PBEsol ΔSCF on r2SCAN+rVV10 geometries gives a B atom (bonded to 3 F, and to N of the surface) of intact adsorbed BF3 on bare AlN(10-10) (coverage 1.08 per nm²) (remark: its lab check passed, but had no case like this; at best metastable, as a reacted form is lower; a bond of the surface opens) a B 1s BE (vs. E_vac of the adsorbate-free surface, one-point calibration to experiment) of 199.14 eV.
r2SCAN ΔSCF on r2SCAN+rVV10 geometries gives a B atom (in B2H5; bonded to 3 H and B, and to Al of the surface) of the adsorbed product of the step B2H6 → H* + B2H5* (B2H6 dissociates at its B-H bond) on adsorbate-free Al (111) facet (0.91 nm⁻² coverage) (remark: its lab check passed, but had no case like this; the product may have lower forms) a B 1s BE (vs. E_F, one-point calibration to experiment) of 189.12 eV.